Ga3P2As (Pmn2_1, orthorhombic) by PET-OMAD-S (machine-learned potential) -> volume per atom 20.9 Å3/atom